| Crystal | System | Functional | Highest harmonic vibrational frequency [cm-1] |
|---|---|---|---|
| [WO2(H2SiO4)(H3SiO4)(OH)(H2O)]2− in water | distorted octahedral, singlet, ligand bound by 2 O, protonated at O ×5; ligand, in any protonation state: silicate | B3LYP-D4/C-PCM with no outer waters | 3820 |